Formula, Space group, Case, Method, Density of states within about 0.4 eV of the Fermi level [states/eV per atom]
monoclinic ordered WS0.5Te1.5, "Pm, No. 6", -, optB88-vdW, 0.256
monoclinic C8 Hf1 Ta7, "P2/m, No. 10", "neutral Hf_Ta center (site 2 of 5), 32-atom supercell", r2SCAN+SOC, 0.286